At the PBEsol level, HfTi7Si8 in Pmmm (+1.6% uniaxial strain along [010]) shows a maximum distance from Si to its first-shell neighbors of 2.936 Å and an average Poisson strain of -0.611 %.
At the PBEsol level, HfSi3O8 in Fmm2 (at 6 GPa) shows a maximum distance from Si to its first-shell neighbors of 1.606 Å and a volume change of -5.464 %.
According to r²SCAN, TiGeSiO6 in P2, #3 (-3% uniaxial strain along [010]) has a maximum distance from Si to its first-shell neighbors of 1.618 Å and an average Poisson strain of 1.303 %.
At the r²SCAN level, HfTi2TaSi4 in Pmmm (at 16 GPa) shows a maximum distance from Si to its first-shell neighbors of 2.887 Å and a volume change of -9.408 %.
According to r²SCAN, ordered NiSn0.75Si0.25 in Pm, #6 (+3% biaxial strain in the (010) plane) has a maximum distance from Si to its first-shell neighbors of 2.499 Å and a (010) out-of-plane strain of -4.343 %.
According to PBE, orthorhombic tridymite (SiO2) in C2221 (-1% uniaxial strain along [001]) has a maximum distance from Si to its first-shell neighbors of 1.625 Å.
According to LDA, TaVSi4 in P2 (+3% biaxial strain in the (001) plane) has a maximum distance from Si to its first-shell neighbors of 3.227 Å and a (001) out-of-plane strain of -1.201 %.
At the r²SCAN level, ordered Ge0.375Si0.625 in Cm, #8 (-1.5% biaxial strain in the (100) plane) shows a maximum distance from Si to its first-shell neighbors of 2.459 Å and a (100) out-of-plane strain of 0.860 %.
According to r²SCAN, orthorhombic IrSi (at 10 GPa) has a maximum distance from Si to its first-shell neighbors of 2.653 Å and a volume change of -4.032 %.
According to PBE, RhSi in P2_1/c, #14 (-1.2% uniaxial strain along [001]) has a maximum distance from Si to its first-shell neighbors of 2.817 Å and an average Poisson strain of 0.240 %.
At the PBEsol level, Si4C3Ge in Pm, #6 (+1% biaxial strain in the (001) plane) shows a maximum distance from Si to its first-shell neighbors of 2.291 Å and a (001) out-of-plane strain of -0.700 %.
At the PBE level, TiTaGeSi3 in C2, #5 (-1.2% biaxial strain in the (100) plane) shows a maximum distance from Si to its first-shell neighbors of 3.295 Å and a (100) out-of-plane strain of 0.526 %.
At the PBEsol level, TiSiN2O in Cc (+2.4% biaxial strain in the (001) plane) shows a maximum distance from Si to its first-shell neighbors of 1.756 Å and a (001) out-of-plane strain of -2.216 %.
According to PBEsol, SnSi3O8 in C2 (at 3 GPa) has a maximum distance from Si to its first-shell neighbors of 1.639 Å and a volume change of -16.34 %.
According to PBE, RuCoNi2Si8 in Cmmm, #65 (at 12 GPa) has a maximum distance from Si to its first-shell neighbors of 2.886 Å and a volume change of -6.385 %.
According to PBE, GeSi5N8 in Pm (+3% uniaxial strain along [010]) has a maximum distance from Si to its first-shell neighbors of 1.792 Å and an average Poisson strain of -0.554 %.